Calculated properties

We ran rev-vdW-DF2//r²SCAN+rVV10 on the reaction Co(hfac)* + F* + Hhfac(g) → Co(hfac)2* + HF(g) at a top Co atom (originally bonded to 5 F) on CoF2(110) (1.25 nm² cell) (remark: not checked against measurements; its electronic state is in doubt) and found that its ligand-uptake reaction energy is 0.19 eV.